DFT results

1. hexagonal AlCuMg14 (space group P-6m2, hexagonal), neutral missing magnesium atom (next to 2 Al and 10 Mg), 48 atoms per supercell: MS0 density of states within about 0.4 eV of the Fermi level 0.328 states/eV per atom